Simulation summary

| Compound | System | Theory | Remark | Isotropic hyperfine parameter a(⁶⁹Ga) [MHz] | Anisotropic part (A∥ − a_iso)/2 of the ⁶⁹Ga hyperfine interaction [MHz] |
|---|---|---|---|---|---|
| hexagonal GaN | molybdenum substituting for gallium, charge +1, spin 1, about C3v symmetry, nucleus: Ga with 4 N at 1.94 to 1.98 Å, 3.27 Å from the atom with the most spin, mean of 3 alike | DD-PBE0 on HSE06 geometries | the isotropic part lacks core polarization | 33.8 | 2.21 |